Calculations on a sheet of MoO3 (+1.5% biaxial strain in its plane) with HSE06@PBE yield an E_vac − E_VBM of 9.68 eV.
With DFT-PBEsol, we obtain for a 2D sheet of magnesium manganese bromide MgMnBr4 an E_vac − E_VBM of 5.93 eV.